Simulation summary

- OsTiSi (space group Ima2, orthorhombic), r2SCAN structure, axes c < a < b: LAK + Boltzmann transport with a constant mean free path (remark: the same calculation in r2SCAN missed its lab check; a component's sign depends on the scattering that is assumed; so anisotropic that a polycrystal's value can lie far from the mean) 295 K ordinary Hall coeff. (low field, B along a, − for electrons, + for holes) 0.397 ×10⁻¹⁰ m³/C, ordinary RH at 295 K (H ∥ b, low-field limit, negative if electron-like) 5.57 ×10⁻¹⁰ m³/C, low-field ordinary RH (295 K, H ∥ c) -10.1 ×10⁻¹⁰ m³/C, ordinary ⟨RH⟩ (295 K, B → 0, orientation average) -1.39 ×10⁻¹⁰ m³/C
- low-density amorphous InGaZnO4 (5.24 g/cm³), O atom (bonded to 3 In; to 4 In without the defect; 3.53 Å from the defect) at interstitial H (charge -1; as a hydroxyl; nearest metals Zn at 2.4 Å, Zn at 2.4 Å, Ga at 2.6 Å, In at 2.9 Å and In at 3.5 Å): HSE06 on r2SCAN geometries (remark: such values missed their lab check; a learned potential made the glass; it may ionize in a larger cell; metals trap two of the electrons, and in HSE06 such forms are almost never as stable as charge +1) oxygen-17 quadrupolar coupling C_Q 2.04 MHz
- TiN(111), with a full layer of O in the places of the next N, and H on one O in three, reaction O-H* + HfCl4 → O-HfCl3* + HCl (first ligand exchange), 0.93 nm² cell: r2SCAN+rVV10 (remark: not checked against measurements) ΔE_ads before reaction (negative if bound) -1.36 eV, ΔE_rxn from the separated reactants to the separated products -1.17 eV, reaction energy excluding product desorption (separated reactants to adsorbed products) -1.61 eV, ΔE_des of the gaseous product 0.44 eV
- Ni-site S in the Σ5 (310)/[001] symmetric tilt GB of NiAl with the CsCl structure, 1.29 solute atoms per nm²: r2SCAN + Landauer transport (remark: this method missed its lab check on pure metals' clean boundaries; may not be converged) excess specific resistance relative to the clean boundary 0.222 fΩ m², area-normalized resistance 0.797 fΩ m², average reflection probability R 44.4 %, specific Landauer conductance (per unit area) 0.5567 ×10¹⁵ S/m²
- NiSi (space group Pnma, orthorhombic), unsupported (100) film with a thickness of 0.77 nm, made, 12 atomic layers, both faces Si-terminated and cut 0.87 Å above the next Ni layer, with 5.4 O atoms/nm² adsorbed in an ordered layer on the top face, 300 K, current along [010]: RPBE on rescaled r2SCAN geometries (remark: not checked against measurements) ballistic conductance per unit width 6.34 G₀/nm, area-normalized ballistic conductance 0.630 ×10¹⁵ S/m², ballistic conductance per area normalized to the bulk value 1.12, σ/σ_bulk in the constant relaxation time approximation with τ = τ_bulk 0.757, ballistic conductance normalised by that of the bare film for the same transport direction 1.01
- 15 atomic planes of N-terminated cubic (rock-salt) TiN(111) sandwiched between two fcc Cu(111) electrodes, listed from the bottom up, matched at 13:9:13 surface cells, strained by up to 1%, each crystal's close-packed rows turned from the last one's by 14° then 14°, the two leads aligned: PBEsol + Landauer transport (remark: the same calculation in r2SCAN missed its lab check on sharp joins of pure metals; an idealized interface) area-normalized resistance 2.48 fΩ m², average reflection probability R 73.4 %, specific Landauer conductance (per unit area) 0.2964 ×10¹⁵ S/m²
- clean W(110) surface, reaction C5H14NSi* + NH3 → SiMe3(NMe2) + NH2* at a full inhibitor layer of (dimethylamino)trimethylsilane (bound by SiMe3(NMe2) → SiC5H14N* + ½ H2; 2.0 per nm²), 1.48 nm² cell, gas at 10 Pa: transition-state theory on optB88-vdW//r2SCAN+rVV10 (remark: r2SCAN+rVV10 missed its lab check on layers' densities and losses) log10 of the reverse rate constant in s⁻¹ at 250 °C -4.3, Arrhenius-form activation energy for release of the gaseous product from the surface at 250 °C 0.88 eV, lg(k_des/s⁻¹) for gaseous product desorption, T = 250 °C 10.3, log10 of the probability of reaction per gas-surface collision at 250 °C -12.0
- Al(CH2CHCH2)(C2H5)2(ads) → Al(CH2CHCH2)(C2H5)(ads) + C2H5(ads) on mixed-terminated (Al/Co) CoAl(110): rev-vdW-DF2 (remark: this method missed its lab check; a bond is so stretched that an adsorbate may be little more than its pieces; close to its periodic image, so may depend on the cell's size; the barrier may be far too high, as the path may not begin at the reactant's lowest pose; the path may not begin at the reactant's pose) energy barrier for the surface reaction from the adsorbed initial state 0.34 eV
- a-Si3N4 surface bearing 4.3 NH2 groups and 4.3 NH groups per nm², reaction [C6H3N3]H* + RuO4 → [C6H3N3]ORuO2(OH)* at a full inhibitor layer of benzotriazole (bound by benzotriazole + NH2* → C6H4N3* + NH3; 3.4 per nm²), less one molecule per cell,, 1.16 nm² cell: r2SCAN+rVV10 (remark: not checked against measurements; its edge-sharing tetrahedra may be unusually reactive; one patch of a glass that a learned potential made; the slab has a lower form) apparent barrier (transition state vs. separated reactants) 0.38 eV, Ea from the adsorbed state 1.08 eV, reaction energy to the adsorbed products, relative to the separated reactants -1.51 eV
- amorphous oxide with a metal composition of In:Ga:Zn = 1:1:2, In atom (neighbours O at 2.13, 2.13, 2.20, 2.21, 2.21 and 2.38 Å; nearest metal Zn at 2.94 Å; 4.74 Å from the defect) at an O vacancy (charge +1; the missing O was bonded to 1 Ga and 2 Zn; nearest metals Ga at 1.8 Å, Zn at 2.0 Å, Zn at 2.4 Å, Zn at 3.5 Å and Zn at 3.7 Å): HSE06 on r2SCAN geometries (remark: a learned potential made the glass; this form is never the stable one in HSE06) s-projected atomic spin population (PAW sphere) 0.003 electrons, p-projected spin density integrated over the atomic PAW sphere 0.003 electrons, d component of the site-projected spin magnetisation (PAW sphere) 0.001 electrons
- bare C54 TiSi2(001) surface, reaction Hf(NMe2)4 → C8H23HfN4* + H* (by C-H scission; Hf(NMe2)4 = tetrakis(dimethylamido)hafnium) at a full inhibitor layer of pyridine (bound by pyridine → C5H4N* + H*; 3.8 per nm²), 1.57 nm² cell, gas at 10 Pa: transition-state theory on r2SCAN+rVV10 (remark: not checked against measurements; assumes that the H is carried off; the slab has a lower form; with estimated vibrations) log10 of the net turnover frequency in s⁻¹ at 150 °C, neglecting competing reactions -28.9, log10 of the net turnover frequency in s⁻¹ at 250 °C, neglecting competing reactions -24.8, log10 of the net turnover frequency in s⁻¹ at 350 °C, neglecting competing reactions -21.9
- otherwise uncovered silicon (001) surface with 2×1 periodicity, reaction SiH2* → SiH* + H* (decomposition of an adsorbed fragment; the group's H moves to a surface Si atom that is two bonds from its site) bridging the two atoms of one dimer (Si and Ge), 2.36 nm² cell: r2SCAN+rVV10 (remark: this method missed its lab check on barriers; the path was followed in a higher electronic state) reaction barrier 1.06 eV, Ea,rev 1.04 eV
- Cr3Si-type Nb3Sb, r2SCAN structure: r2SCAN+SOC + Boltzmann transport with a constant relaxation time (remark: the same calculation in r2SCAN missed its lab check on Hall coefficients for a constant mean free path; the mean Hall coefficient's sign depends on the scattering that is assumed) low-field ordinary Hall constant at 295 K (positive if hole-like) 1.56 ×10⁻¹⁰ m³/C
- P substituting for Al at the coincidence interface of Al-terminated θ-CuAl2(001) with TiN(001), one solute atom per 0.72 nm², matched at 1:4 surface cells, rotated by 0°, TiN strained by 0.3% and 0.3%: PBEsol (remark: the same calculation in r2SCAN missed its lab check; an idealized interface, with no sites tried inside the TiN) effect of solute on work of separation, per solute atom, Rice-Wang (positive = cohesion-enhancing, negative = embrittling), CuAl2-side fracture surface carrying the solute -0.37 eV
- CH3C(CH2)(CH3)NH2(ads) → CH3C(CH)(CH3)NH2(ads) + H(ads) on the Ru(0001) surface: rev-vdW-DF2 (remark: not checked against measurements) reaction energy for separately adsorbed reactants and products -0.33 eV
- t-ZrO2 (112) slab in vacuum (P42/nmc, 8 cation layers), indexed on a 3.6 × 3.6 × 5.2 Å cell, with 3 × (O replaced by NH) on each face per 37 Å² cell: HSE06 on r2SCAN+rVV10 geometries (remark: not checked against measurements; sensitive to the arrangement of H) magnitude of the vacuum-level step across the film 0.00 eV, ionization energy shift with respect to the bare film (referenced to the bulk band edge, average of both faces) -0.72 eV